Simulation summary

formula  system  functional  remark  transition level above valence band of Si (+1/0) [eV]
P on Si's site with added H near the interface of Si3N4 on Si(001)  1.2 Å into the Si from interface 1  DFT-HSE06  one site in one model; one charge is only metastable; this method missed its lab check  -0.02